First-principles data

formula; case; functional; remark; spread (σ) between samples of the lowest formation energy plus long-range migration barrier, charge +1 [eV]
interstitial hydrogen in amorphous indium tungsten oxide (In:W = 14:1); Fermi level at the conduction band edge, relative to ½H2; HSE; "a learned potential made the glass; the activation energy is too high, to judge by measurements on In-Ga-Zn oxides"; 0.10